Q: What does DFT-r2SCAN give for AlY<sub>3</sub>N<sub>2</sub> in P6<sub>3</sub>/mmc (remark: metallic, and in good metals electrons carry most of the heat)?
A: The bulk over shear modulus is 1.48, the longitudinal sound speed is 6.55 km/s, the transverse sound speed is 3.91 km/s, the mean sound speed is 4.32 km/s, the Debye temperature is 488 K and the minimum lattice thermal conductivity is 1.1 W/(m K).

Q: What does DFT-r2SCAN give for Rh<sub>3</sub>YSi<sub>7</sub> in R-3c?
A: The elastic constant (C11) is 311 GPa, the elastic constant (C12) is 95.6 GPa, the elastic constant (C13) is 95.7 GPa, the elastic constant (C33) is 305 GPa, the elastic constant (C44) is 117 GPa and the elastic constant (C14) is -6.1 GPa.

Task: estimate the DFT-r2SCAN result for Ga<sub>5</sub>P<sub>3</sub>Se<sub>2</sub>S in Pmm2.
Answer: band centre from the valence band top (filled shells, Se 4p) -2.90 eV, electrons per atom (filled shells, S 3p) 4.6 and band centre from the valence band top (filled shells, S 3p) -2.07 eV

Q: What does DFT-r2SCAN give for PdCaF<sub>4</sub> in P2<sub>1</sub>/c?
A: The electron mass (along c) is 4.2 m_e and the electron mass (along b) is 20 m_e.